DFT results

Crystal, Space group, System, Functional, Remark, Result
TiMo6Al, Pm-3, +3% uniaxial strain along [111], LDA (VWN), -, electronic DOS in a window of about ±0.2 eV centered on the Fermi energy 0.712 states/eV per atom
Fe2Co4InSi, R-3m, -, GGA-PBEsol, -, electronic DOS in a window of about ±0.2 eV centered on the Fermi energy 0.661 states/eV per atom; spin polarisation in the vicinity of the Fermi level -37.34 %; maximum spin magnetic moment on a single atom 2.758 Bohr magnetons
L12 zirconium trialuminide, Pm-3m, -, GGA-PBE, -, electronic DOS in a window of about ±0.2 eV centered on the Fermi energy 0.451 states/eV per atom; mean Fermi speed 7.375 10⁵ m/s; unscreened plasma energy averaged over polarisation directions 6.677 eV; ρ_0λ averaged over transport directions 9.534 10⁻¹⁶ Ω m²
rock-salt indium arsenide, Fm-3m, +1.6% biaxial strain in the (111) plane, SCAN, -, electronic DOS in a window of about ±0.2 eV centered on the Fermi energy 0.531 states/eV per atom; mean Fermi speed 8.474 10⁵ m/s; energy difference ΔE with respect to the unstrained lattice 3.708 meV per atom; mean biaxial stress (tension positive) 1.664 GPa
hexagonal close-packed iridium, -, -, LAK, -, electronic DOS in a window of about ±0.2 eV centered on the Fermi energy 1.191 states/eV per atom
MnPdPt2 intermetallic, P4mm, -, r²SCAN, -, electronic DOS in a window of about ±0.2 eV centered on the Fermi energy 0.798 states/eV per atom; spin polarisation in the vicinity of the Fermi level 23.37 %; maximum spin magnetic moment on a single atom 4.091 Bohr magnetons
niobium nitride (NbN), P63mc, -, optB88-vdW, -, electronic DOS in a window of about ±0.2 eV centered on the Fermi energy 0.307 states/eV per atom; mean Fermi speed 3.043 10⁵ m/s
Li3Cu intermetallic, Pm-3m, on the lattice of Au3Cu, r²SCAN, -, electronic DOS in a window of about ±0.2 eV centered on the Fermi energy 0.356 states/eV per atom; mean Fermi speed 6.747 10⁵ m/s
Heusler FeCo2In, Fm-3m, +1% uniaxial strain along [111], GGA-PBE, doubtful, electronic DOS in a window of about ±0.2 eV centered on the Fermi energy 0.350 states/eV per atom; spin polarisation in the vicinity of the Fermi level 17.18 %
Pt3Zn intermetallic, Pm-3m, on the lattice of Ag3Zn, AM05, -, electronic DOS in a window of about ±0.2 eV centered on the Fermi energy 0.987 states/eV per atom; mean Fermi speed 4.009 10⁵ m/s
titanium chromium cobalt antimonide (TiCrCo2Sb2), R3m, +1.5% uniaxial strain along [11-20], GGA-PBEsol, -, electronic DOS in a window of about ±0.2 eV centered on the Fermi energy 0.562 states/eV per atom; spin polarisation in the vicinity of the Fermi level 99.92 %; maximum spin magnetic moment on a single atom 2.448 Bohr magnetons; energy difference ΔE with respect to the unstrained lattice 1.921 meV per atom; axial stress under uniaxial loading (tensile positive) 2.591 GPa
titanium nitride (TiN), -, -, LAK, -, electronic DOS in a window of about ±0.2 eV centered on the Fermi energy 0.425 states/eV per atom; mean Fermi speed 7.100 10⁵ m/s